Simulation summary

Task: estimate the r2SCAN ΔSCF result for an O atom (bonded to 4 Hf at 2.13 to 2.37 Å; 2.0 Å from the defect's centre; 4.5 Å into the monoclinic HfO2(010) from the electrode's outer plane) at an O vacancy (4.4 Å into the monoclinic HfO2(010) from the electrode's outer plane) in a stack of metal-insulator-metal stack of monoclinic (010) HfO₂ with (001) TiN electrodes and an additional oxygen dose of 7.5 × 10¹⁴ atoms/cm² (remark: atoms' shifts narrowly missed their lab check; one small model of the interface).
Answer: core-level O 1s binding-energy shift (relative to the same atom without the defect) 0.74 eV

Q: What does HSE06 ΔSCF on r2SCAN geometries give for a strontium vacancy (V_{Sr}) in antiferrodistortive strontium titanium oxide (charge -2, atom: O with 2 Ti at 1.91 to 1.95 Å and 3 Sr at 2.61 to 2.78 Å, 2.9 Å from the defect) (remark: such values missed their lab check)?
A: The core-level O 1s binding-energy shift (relative to the same site in the perfect crystal) is 0.08 eV and the core-level O 1s binding-energy shift (relative to the mean over O's sites in the perfect crystal) is 0.07 eV.

Q: What does LAK ΔSCF on r2SCAN geometries give for an O atom (of a hydroxyl; neighbours In at 2.12 Å (which has 5 O), Zn at 2.19 Å (5 O), In at 2.32 Å (5 O); H at 0.967 Å; 0.97 Å from the defect) at interstitial H (charge -1; as a hydroxyl; nearest metals Zn at 2.4 Å, In at 2.7 Å, Zn at 2.8 Å, In at 2.9 Å and In at 2.9 Å) in low-density amorphous InGaZnO₄ (5.24 g/cm³) (remark: a learned potential made the glass; it may ionize in a larger cell; metals trap two of the electrons, and in HSE06 such forms are almost never as stable as charge +1; without the cell's charged background, about 0.2 eV higher per unit of positive charge)?
A: The core-level O 1s binding-energy shift (relative to its element's mean in the defect-free film) is 1.47 eV.

Q: What does r2SCAN ΔSCF give for an O atom (neighbours In at 2.05 Å (which has 5 O), In at 2.09 Å (5 O), In at 2.17 Å (6 O); 2.53 Å from the defect) at an O vacancy holding one H (charge +1; as H on metal; the missing O was bonded to 4 In; nearest metals In at 2.1 Å, In at 2.2 Å, In at 2.2 Å, In at 2.4 Å and Zn at 3.5 Å) in amorphous In-Zn-O with In:Zn = 1:1 (remark: not checked against measurements; a learned potential made the glass; without the cell's charged background, about 0.2 eV higher per unit of positive charge)?
A: The core-level O 1s binding-energy shift (relative to its element's mean in the defect-free film) is -0.03 eV.

Task: estimate the r2SCAN ΔSCF result for an O atom (of a hydroxyl; neighbours Zn at 2.02 Å (which has 4 O), In at 2.20 Å (6 O), In at 2.26 Å (6 O); H at 1.002 Å; 1.0 Å from the defect) at interstitial H (charge -1; as a hydroxyl; nearest metals Zn at 2.4 Å, Zn at 2.7 Å, In at 2.7 Å, In at 2.7 Å and In at 2.8 Å) in amorphous In-Ga-Zn oxide (In:Ga:Zn = 1:3:6) (remark: a learned potential made the glass; metals trap two of the electrons, and in HSE06 such forms are almost never as stable as charge +1; includes a lasting rearrangement of the glass; without the cell's charged background, about 0.2 eV higher per unit of positive charge).
Answer: core-level O 1s binding-energy shift (relative to its element's mean in the defect-free film) 0.62 eV

Task: estimate the PBEsol ΔSCF on r2SCAN geometries result for a strontium-for-zirconium substitution (Sr_{Zr}) in monoclinic zirconium oxide [P2₁/c, monoclinic] (charge -2, atom: O with 2 Zr at 1.95 to 2.06 Å and 1 Sr at 2.30 Å, 2.3 Å from the defect) (remark: such values missed their lab check).
Answer: core-level O 1s binding-energy shift (relative to the same site in the perfect crystal) -0.84 eV and core-level O 1s binding-energy shift (relative to the mean over O's sites in the perfect crystal) -1.07 eV

Q: What does LAK ΔSCF on r2SCAN geometries give for an O atom (neighbours Ga at 1.84 Å (which has 4 O), Zn at 1.91 Å (4 O), In at 2.12 Å (5 O)) in a-In–Ga–Zn–O with cation ratio In:Ga:Zn = 1:1:2 (melt-quench model no. 3, without defects) (remark: not checked against measurements; a learned potential made the glass)?
A: The core-level O 1s binding-energy shift (relative to its element's mean in the defect-free film) is -0.65 eV.

Task: estimate the PBEsol ΔSCF on HSE06 geometries result for an O atom (bonded to 3 Si at 1.77 to 1.96 Å; 2.0 Å from the defect's centre; 1.0 Å into the amorphous SiO2 from the Si/SiO2 interface at the channel's upper face) at a Si dangling bond (backed by three Si, a centre of the Pb family) (charge +1; 0.5 Å into the Si from the Si/SiO2 interface at the channel's upper face) in a stack of HfO₂ on Si(110) with an interfacial SiO₂ layer (remark: atoms' shifts narrowly missed their lab check; one small model of the interface).
Answer: core-level O 1s binding-energy shift (relative to the same atom without the defect) 1.34 eV, initial-state part of the O 1s shift (relative to the same atom without the defect) 2.26 eV and final-state (screening) part of the O 1s shift (relative to the same atom without the defect) -0.92 eV

Q: What does r2SCAN ΔSCF on r2SCAN+rVV10 geometries give for an O atom (in OH; bonded to H, and to Si of the surface) of reacted SiMe3(OH) (split into C3H9Si (on Si) and OH (on Si)) on bare (100)-oriented silicon surface with asymmetric dimers in a primitive (2×2) pattern (coverage 0.85 × 10¹⁴ cm⁻²) (remark: not checked against measurements; other products may be lower)?
A: The core-level O 1s binding-energy shift (relative to O bonded to H and Si in gaseous SiMe3(OH)) is -1.09 eV, the initial-state part of the O 1s shift (relative to O bonded to H and Si in gaseous SiMe3(OH)) is 1.18 eV and the final-state (screening) part of the O 1s shift (relative to O bonded to H and Si in gaseous SiMe3(OH)) is -2.27 eV.

Q: What does HSE06 ΔSCF on r2SCAN geometries give for an O atom (neighbours Ga at 1.90 Å (which has 4 O), Zn at 2.02 Å (5 O), Zn at 2.07 Å (4 O), Zn at 2.10 Å (5 O); 3.96 Å from the defect) at an O vacancy (charge 0; the missing O was bonded to 1 In, 1 Ga and 1 Zn; nearest metals Ga at 1.4 Å, Zn at 1.5 Å, In at 2.8 Å, Ga at 3.3 Å and Zn at 3.5 Å) in amorphous In-Ga-Zn oxide (In:Ga:Zn = 1:1:4) (remark: not checked against measurements; a learned potential made the glass)?
A: The core-level O 1s binding-energy shift (relative to its element's mean in the defect-free film) is -0.25 eV.

Q: What does r2SCAN ΔSCF give for an O atom (neighbours In at 2.07 Å (which has 5 O), In at 2.12 Å (6 O), In at 2.14 Å (5 O), In at 2.45 Å (5 O); 2.38 Å from the defect) at an O vacancy holding one H (charge +1; as H on metal; the missing O was bonded to 3 In and 1 Zn; nearest metals Zn at 1.8 Å, In at 2.1 Å, In at 2.3 Å, In at 2.6 Å and In at 3.4 Å) in amorphous In-Zn-O with In:Zn = 2:1 (remark: not checked against measurements; a learned potential made the glass; without the cell's charged background, about 0.2 eV higher per unit of positive charge)?
A: The core-level O 1s binding-energy shift (relative to its element's mean in the defect-free film) is 0.00 eV.

Task: estimate the PBEsol ΔSCF on HSE06 geometries result for an O atom (bonded to 3 Hf at 1.99 to 2.23 Å; 6.1 Å into the amorphous HfO2 from the interface) in a stack of HfO2 on Si(001) (remark: atoms' shifts narrowly missed their lab check; one small model of the interface).
Answer: core-level O 1s binding-energy shift (relative to the mean line inside the amorphous HfO2) 0.21 eV, initial-state part of the O 1s shift (relative to the mean line inside the amorphous HfO2) 0.19 eV and final-state (screening) part of the O 1s shift (relative to the mean line inside the amorphous HfO2) 0.02 eV

Q: What does r2SCAN ΔSCF on HSE06 geometries give for an O atom (bonded to 4 La at 2.35 to 2.65 Å; 5.6 Å into the amorphous La2O3 from the interface) in a stack of amorphous La2O3 on amorphous SiO2 (remark: atoms' shifts narrowly missed their lab check; one small model of the interface)?
A: The core-level O 1s binding-energy shift (relative to the mean line inside the amorphous La2O3) is 0.00 eV.

Q: What does HSE06 ΔSCF on r2SCAN+rVV10 geometries give for an O atom (in CO; bonded to C) of reacted Mo(CO)6 (split into C5MoO5 (on Ge) and CO (on Ge)) on bare (100)-oriented germanium surface with asymmetric dimers in a primitive (2×2) pattern (coverage 0.78 × 10¹⁴ cm⁻²) (remark: not checked against measurements; other products may be lower; less sure, as electrons probably drifted into a level that the hole pulls down)?
A: The core-level O 1s binding-energy shift (relative to O bonded to C in gaseous hexacarbonylmolybdenum) is -1.29 eV.

Task: estimate the HSE06 ΔSCF on r2SCAN geometries result for an O atom (of a hydroxyl; neighbours Zn at 1.98 Å (which has 3 O), In at 2.18 Å (5 O), Zn at 2.21 Å (5 O); H at 1.012 Å; 1.01 Å from the defect) at an O vacancy holding two H (charge +2; as one H on metal and a hydroxyl; the missing O was bonded to 1 In and 3 Zn; nearest metals Zn at 1.9 Å, Zn at 1.9 Å, In at 2.4 Å, Zn at 2.5 Å and Zn at 3.0 Å) in amorphous In-Zn-O with In:Zn = 1:3 (remark: a learned potential made the glass; without the cell's charged background, about 0.2 eV higher per unit of positive charge).
Answer: core-level O 1s binding-energy shift (relative to its element's mean in the defect-free film) 1.34 eV

Q: What does r2SCAN ΔSCF on r2SCAN+rVV10 geometries give for an O atom (in C9H17HfN2O3; bonded to 2 O) of the adsorbed product of the step O-Hf(C5H5)(NMe2)2* + O3 → O-Hf(NMe2)2(C5H5O3)* (earlier: HfCp(NMe2)3 binds at O-H and loses NMe2 as HNMe2) on OH-terminated m-HfO₂(1̄11) (terminal OH: 2.3 nm⁻², bridging OH: 2.3 nm⁻²) (coverage 0.76 × 10¹⁴ cm⁻²) (remark: not checked against measurements; the product may have lower forms; less sure, as electrons probably drifted into a level that the hole pulls down)?
A: The core-level O 1s binding-energy shift (relative to O bonded to 2 O in gaseous O3) is -7.77 eV and the final-state (screening) part of the O 1s shift (relative to O bonded to 2 O in gaseous O3) is -2.57 eV.

Q: What does PBEsol ΔSCF on HSE06 geometries give for an O atom (bonded to 3 Al at 1.79 to 2.02 Å; 2.0 Å from the defect's centre; 4.1 Å into the amorphous Al2O3 from the interface at the Ga face (0001) of Al0.25Ga0.75N) at an O vacancy (charge 0; 4.8 Å into the amorphous Al2O3 from the interface at the Ga face (0001) of Al0.25Ga0.75N) in a stack of Al₀.₂₅Ga₀.₇₅N(0001) with an overlayer of Al₂O₃ (remark: atoms' shifts narrowly missed their lab check; one small model of the interface; the glass has partly ordered; atoms move off their sites)?
A: The core-level O 1s binding-energy shift (relative to the same atom without the defect) is 0.65 eV, the initial-state part of the O 1s shift (relative to the same atom without the defect) is 0.89 eV and the final-state (screening) part of the O 1s shift (relative to the same atom without the defect) is -0.24 eV.

Task: estimate the HSE06 ΔSCF on r2SCAN geometries result for Te on O's site in alpha-Al2O3 [R-3c] (charge 0, atom: O with 4 Al at 1.74 to 2.07 Å, 3.9 Å from the defect) (remark: such values missed their lab check).
Answer: core-level O 1s binding-energy shift (relative to the perfect crystal) 0.55 eV

Q: What does LAK ΔSCF on r2SCAN geometries give for an O atom (of a hydroxyl; neighbours Ga at 1.90 Å (which has 4 O), Zn at 2.10 Å (5 O); H at 0.977 Å; 0.98 Å from the defect) at interstitial H (charge -1; as a hydroxyl; nearest metals Ga at 2.3 Å, In at 2.4 Å, In at 2.6 Å, Zn at 2.7 Å and In at 2.7 Å) in a-In–Ga–Zn–O with cation ratio In:Ga:Zn = 4:1:1 (remark: a learned potential made the glass; metals trap two of the electrons, and in HSE06 such forms are almost never as stable as charge +1; without the cell's charged background, about 0.2 eV higher per unit of positive charge)?
A: The core-level O 1s binding-energy shift (relative to its element's mean in the defect-free film) is 1.51 eV.

Q: What does PBEsol ΔSCF on r2SCAN geometries give for a germanium-for-indium substitution (Ge_{In}) in bixbyite indium sesquioxide [Ia3̄, cubic] (charge +1, on the In site with 6 O at 2.18 Å, atom: O with 1 Ge at 1.95 Å and 3 In at 2.20 to 2.29 Å, 2.0 Å from the defect) (remark: such values missed their lab check)?
A: The core-level O 1s binding-energy shift (relative to the perfect crystal) is 0.55 eV.

Q: What does HSE06 ΔSCF give for an O atom (bonded to 4 Hf at 2.15 to 2.32 Å; 5.4 Å into the monoclinic HfO2 from the interface) in a stack of monoclinic HfO2(001) on amorphous SiO2 (remark: atoms' shifts narrowly missed their lab check; one small model of the interface)?
A: The core-level O 1s binding-energy shift (relative to the mean line inside the monoclinic HfO2) is 0.29 eV.

Task: estimate the PBEsol ΔSCF on r2SCAN+rVV10 geometries result for an O atom (in C3H11HfO6Ti; bonded to C and Ti; one of 2 alike) of the adsorbed product of the step Hf-O-H* + Ti(OMe)4 → Hf-O-Ti(OMe)3* + MeOH (earlier: HfCl4 binds at O-H and loses Cl as HCl, then H2O replaces the grafted group's Cl with OH, releasing HCl (three times)) on α-cristobalite SiO₂(101) slab with single (Q3) silanols at a coverage of 4.9 nm⁻² (coverage 0.61 × 10¹⁴ cm⁻²) (remark: not checked against measurements; the product may have lower forms).
Answer: core-level O 1s binding-energy shift (relative to O bonded to C and Ti in gaseous Ti(OMe)4) 0.61 eV

Q: What does HSE06 ΔSCF on r2SCAN geometries give for an O atom (of a hydroxyl; neighbours Ga at 1.96 Å (which has 4 O), In at 2.27 Å (6 O), In at 2.30 Å (6 O); H at 1.001 Å; 1.0 Å from the defect) at interstitial H (charge +1; as a hydroxyl; nearest metals Zn at 2.4 Å, In at 2.6 Å, Ga at 2.6 Å, In at 2.8 Å and In at 3.1 Å) in a-In–Ga–Zn–O with cation ratio In:Ga:Zn = 5:1:3 (remark: a learned potential made the glass; without the cell's charged background, about 0.2 eV higher per unit of positive charge)?
A: The core-level O 1s binding-energy shift (relative to its element's mean in the defect-free film) is 1.68 eV.

Task: estimate the PBEsol ΔSCF on r2SCAN geometries result for a magnesium–sodium defect pair (Mg_{Zn}–Na_{Zn}) in wurtzite zinc(II) oxide (charge -1, atom: O with 1 Mg at 1.91 Å, 2 Zn at 1.91 Å and 1 Na at 2.18 Å, 1.9 Å from the defect) (remark: such values missed their lab check).
Answer: core-level O 1s binding-energy shift (relative to the perfect crystal) -1.22 eV